Task: estimate the r2SCAN+rVV10 result for a free-standing (110) slab of polar orthorhombic (Pca21) Hf₀.₅Zr₀.₅O₂ with 8 cation layers (slab with 1 additional O per side in a 37 Å² cell forming surface peroxide, c as the polar axis, Hf planes alternating with Zr planes) (remark: not checked against measurements; the k-mesh can miss a band edge).
Answer: E_vac − E_CBM(bulk) averaged over both faces 2.81 eV

Task: estimate the HSE06 on r2SCAN+rVV10 geometries result for a Pbcn ZrO₂ (100) slab in vacuum (6 cation layers) (indexing cell: 5.0 × 5.6 × 5.2 Å, adsorbates: none) (remark: not checked against measurements; the Pbcn crystal isn't quite a minimum; it may have no barrier to the lower form; only metastable; the k-mesh can miss a band edge).
Answer: E_vac − E_CBM(bulk) averaged over both faces 2.41 eV